Computed values

[r2SCAN+U] BaCuSi4O10 (P4/ncc): magnetisation = 0.051 T
[r²SCAN] orthorhombic Co₃YP₂ (Pmmn): magnetisation = 0.17 T, spin polarisation at Fermi level = 26 %
[r²SCAN] orthorhombic CuPtNi₂ (Cmmm): magnetisation = 0.35 T, spin polarisation at Fermi level = -55 %
[r²SCAN] MnTa3S8 (P63mc): magnetisation = 0.21 T, spin polarisation at Fermi level = -1 %
[r2SCAN+U] rhombohedral PuK₃Rb₃Br₈ (R3̄m): magnetisation = 0.11 T
[r²SCAN] cubic SnSc₃ (Pm3̄m): magnetisation = 0.34 T, spin polarisation at Fermi level = 55 %
[r2SCAN+U] triclinic Na₂CuSe₂O₈ (P1̄): magnetisation = 0.063 T
[r²SCAN] orthorhombic AlZn₃Zr₃ (Imm2): magnetisation = 0.081 T, spin polarisation at Fermi level = -16 %
[r2SCAN+rVV10] rhombohedral U₃CeRb₄Te₈ (R3̄m): magnetisation = 0.19 T
[r2SCAN+rVV10] Tl3USe3 (P21/m): magnetisation = 0.15 T, spin polarisation at Fermi level = 47 %
[r2SCAN+U] triclinic Mn₂Na₁₀O₉ (P1̄): magnetisation = 0.23 T
[r2SCAN+U] monoclinic NpCuAg₂O₆ (C2/m): magnetisation = 0.004 T, spin polarisation at Fermi level = 61 %
[r²SCAN] trigonal CoLa₂Ba (P3̄m1): magnetisation = 0.042 T, spin polarisation at Fermi level = -3 %
[r²SCAN] monoclinic Mo₂Cu₃O₁₀ (P2₁/c): magnetisation = 0.056 T
[r2SCAN+rVV10] La2Y3Se4 (Immm): magnetisation = 0.054 T, spin polarisation at Fermi level = 3 %
[r2SCAN+U] triclinic Fe₄As₅O₁₃ (P1̄): magnetisation = 0.15 T